Simulation summary

RPBE gives an ordered alloy formed by replacing 1 out of every 8 N atoms with O in aluminum nitride (space group P6$_{3}$mc) (wurtzite, charge-neutral Al$_{8}$N$_{7}$O supercell, space group P1, uniaxial tension along [0001], other stresses relaxed) (remark: not checked against measurements; may be of another magnetic state; the cell distorts with no load, and only one orientation of that was followed; a metastable form, as the cell has a lower one with no load; earlier instabilities weren't tested) a solute-induced relative change in the host's ideal strength in tension of -33.8 %. RPBE predicts that an ordered alloy formed by replacing 1 out of every 8 Ti atoms with Nb in titanium mononitride (space group Fm-3m) (neutral Ti7NbN8 cell of symmetry Fm-3m, in tension along [100], other stresses relaxed) (remark: not checked against measurements; earlier instabilities weren't tested; the pure host has one before its peak; too small to tell from the k-mesh's error) has a solute-induced relative change in the host's ideal strength in tension of -0.2 %.